## amorphous phase of In-Ga-Zn-O with 3:2:1 cation stoichiometry, Ga atom (bonded to 4 O; to 5 O without the defect; 2.39 Å from the defect) at an O vacancy (charge 0; the missing O was bonded to 3 In and 1 Ga; nearest metals In at 1.9 Å, In at 2.1 Å, In at 2.4 Å, Ga at 2.4 Å and Ga at 3.7 Å)
r2SCAN meta-GGA results
remark: not checked against measurements; a learned potential made the glass; it may ionize in a larger cell; with the core hole its sign may differ
Ga 1s binding energy shift without final-state effects, relative to the Ga average in the defect-free film: 0.00 eV
initial-state ΔBE(Ga 1s) vs. the same atom without the defect: 0.02 eV

## Y/Cl co-substituted polar orthorhombic ZrO<sub>2</sub>, Y at 3.12% of the cation sublattice and Cl at 1.56% of the anion sublattice, zero stress, one Zr<sub>31</sub>YO<sub>63</sub>Cl SQS supercell, best unconstrained minimum-energy path found for switching 32 f.u.
r2SCAN+rVV10 results
V/N<sub>cation</sub> at the transition state: 34.41 Å^3
calculated bandgap energy (at the transition state): 4.41 eV

## a single Co adatom on Ta(110) with Pd in a quarter of its top layer
r2SCAN+rVV10 results
remark: not checked against measurements; a lower route may have been missed; functionals disagree on its spin; the added element's arrangement is assumed
E<sub>exch</sub>, barrier for swapping with a top-layer atom: 0.980 eV

## H transfer to the surface (AlH(CH<sub>3</sub>)<sub>2</sub>* → Al(CH<sub>3</sub>)<sub>2</sub>* + H*) on the Al-terminated RuAl(100) slab with a preadsorbed Cl layer of 5.6 atoms nm⁻², 1.07 nm² of surface per periodic cell
harmonic transition-state theory on optB88-vdW//rev-vdW-DF2 results
remark: the same calculation in rev-vdW-DF2 missed its lab check on clean surfaces' barriers; the barrier may be too high, as the path starts above the reactants' lowest state; the search may have missed a lower arrangement of the layer
log10 of the forward rate coefficient in s⁻¹ at 200 °C: 5.0
log10 of the forward rate coefficient in s⁻¹ at 300 °C: 6.5
log10 of the forward rate coefficient in s⁻¹ at 400 °C: 7.6
log10 of the reverse rate coefficient in s⁻¹ per surface site at 300 °C, for unit coverages of the reacting species: 5.6
common logarithm of the reaction probability per surface collision from the gas phase at 300 °C, layer blocking not included: 0.0

## adsorbed Pb monomer on clean α-Al<sub>2</sub>O<sub>3</sub>(0001)
r2SCAN+rVV10 results
remark: this method missed its lab check on metal adatoms
ΔE<sub>ads</sub> from the free atom (negative = exothermic): -1.699 eV

## zircon-type HfSiO<sub>4</sub>, Cu<sub>Hf</sub>, charge -2, spin 1/2, about C2v symmetry, nucleus: O with 1 Si at 1.62 Å, 1 Cu at 2.06 Å and 1 Hf at 2.19 Å, 2.06 Å from the atom with the most spin, mean of 2 alike
DD-PBE0 on HSE06 geometries results
¹⁷O Fermi contact term: -44.8 MHz
¹⁷O anisotropic HFCC A<sub>aniso</sub> (A∥ = A<sub>iso</sub> + 2A_aniso): -6.54 MHz
¹⁷O C<sub>Q</sub>: 3.48 MHz
net unpaired spin inside the atomic Voronoi polyhedron: 0.035 electrons

## GeS<sub>2</sub> (amorphous), one H2O molecule, most favorable site in one cell, center to nearest glass atom 1.95 Å before insertion, shortest contact after insertion 1.94 Å for O–Ge
r2SCAN+rVV10 results
remark: not checked against measurements; a learned potential made the glass; bonds of the glass change
E<sub>sol</sub> (vs. free gas, < 0 if bound): -0.86 eV
change in zero-point energy on dissolution: 0.08 eV

## amorphous InGaZnO4 of low density (4.75 g/cm³), O atom (bonded to 2 In and 2 Zn; 2.48 Å from the defect) at an O vacancy holding two H (charge 0; as two H on metals; the missing O was bonded to 1 In and 3 Zn; nearest metals Zn at 1.8 Å, In at 1.9 Å, Zn at 2.0 Å, Zn at 3.2 Å and Zn at 3.2 Å)
r2SCAN meta-GGA results
remark: such values missed their lab check; a learned potential made the glass; includes a lasting rearrangement of the glass
C_Q(¹⁷O): -2.23 MHz
asymmetry η<sub>Q</sub> of the quadrupole coupling tensor: 0.30

## a 3-atom In cluster on monolayer MoSe2, lowest heaped or upright form
r2SCAN+rVV10 results
minimum intra-cluster In-In bond length: 2.96 Å
shortest bond length to surface Se: 3.09 Å
cluster net charge from Bader analysis: 0.57 e
Hirshfeld-partitioned net spin moment on the supported cluster: 2.0 Bohr magnetons
energy to detach the cluster from the support with its shape held frozen (positive if bound): 1.08 eV

## a single Pd adatom on bare NiAl(110)
rev-vdW-DF2 results
remark: the same calculation in r2SCAN+rVV10 missed its lab check on barriers
minimum activation energy for surface diffusion by hopping: 0.341 eV

## the reaction Ru(C2H5)Cp(CO)2* → Ru(CH3CH)Cp(CO)2* + H* on Ru(0001) precovered with 5.0 C2H5 per nm², 1.59 nm² cell
r2SCAN+rVV10//rev-vdW-DF2 results
remark: the same calculation in rev-vdW-DF2 missed its lab check on clean surfaces' barriers; the layer rearranges into a higher form than its reference, and a lower one may exist; the search may have missed a lower arrangement of the layer; it binds differently on the clean surface
transition-state energy relative to that on the clean surface, both referenced to the gas phase: 2.01 eV

## bare Ag(111) substrate, ordered monolayer of the thiol C11H25NS (R-SH → RS* + ½ H2, R = 11-aminoundecyl), Γ = 3.97 molecules nm⁻², 2/cell
rev-vdW-DF2 results
remark: without the metal adatoms that real thiolates bind
number of gauche defects in the tails: 0 per cell
average number of bonds between adsorbate and surface, N<sub>b</sub>: 2.5 per molecule
average S–Ag bond length (molecule–surface): 2.59 Å

## Ir monomer on Zr(0001)
DFT (PBEsol) results
remark: the adatom is metastable, as it's lower once it enters or rearranges the surface
nearest-neighbour distance to Zr at the preferred adsorption site: 2.51 Å
vertical distance above the outermost atom of the clean surface, at the minimum-energy site: 1.69 Å
Hirshfeld spin moment (absolute value) of the adsorbed atom at its global-minimum adsorption site: 0.00 Bohr magnetons

## a regular O atom near the interface of SiO2 on Si0.5Ge0.5(001) strained to Si, 0.5 Å into the amorphous SiO2 from interface 1, total charge +1, reaction: H in a bond of the channel → H on the interface's O
r2SCAN + harmonic transition-state theory results
remark: one path at one site in one model; only H's modes are counted; no tunnelling; not checked against measurements
reverse H/D kinetic isotope effect at 125 °C: 5.1
reverse H/D kinetic isotope effect at 400 °C: 2.7

## 2H-AlN, Ti<sub>Al</sub>-Ca<sub>Al</sub> complex, charge -1, spin 1/2, about Cs symmetry, nucleus: Ti with 4 N at 1.90 to 2.05 Å, part of the defect and with the most spin
HSE06 hybrid DFT results
remark: transition-metal guests' couplings missed their lab check; much of the isotropic part may be the PAW potential's error; the orbital term is left out, and may be large
⁴⁷Ti isotropic hyperfine coupling constant: 37.3 MHz

## adsorbate-free Ti(0001), surface Ti atom (bonded to H and 9 Ti; 0.1 Å below the adsorbate-free surface's top heavy atom) beside reacted HCOOH (split into CHO2 (on Ti) and H (on Ti)), coverage = 0.84/nm2
r2SCAN+rVV10 results
remark: other products may be lower
Ti–H bond length: 1.84 Å
lower end of the Ti–Ti bond-length range: 2.73 Å
longest Ti-Ti bond distance: 3.01 Å